Computed values

2H-copper scandium oxide(11-20) surface (P6<sub>3</sub>/mmc), slab thickness = 6.4 Å
functional: PBE
remark: doubtful: it includes the strain energy of another functional's geometry
surface energy: 1.0 J m-2